DFT results

r2SCAN+D3(BJ) predicts that CuCl3 (space group C2/m) (remark: not the ground state) has a magnetic moment of 0.50 μB per atom. WC gives Cu3Au-type Mn3Ge (uniaxial strain ε = -2.4% along [001]) a magnetic moment of 1.72 μB per atom. Experiment gives unstrained Mn3Ge (D0_22, I4/mmm) a saturation moment per atom of 0.23 μB (298 K, composition Mn3.4Ge). PBEsol+SOC gives TiCr5Se6 (space group P-31m) (remark: doubtful) a magnetic moment of 1.33 μB per atom. HSE12 gives the Co-Hf-Ga compound Co4HfGa3 (space group Im-3m, no. 229) a magnetic moment of 0.66 μB per atom.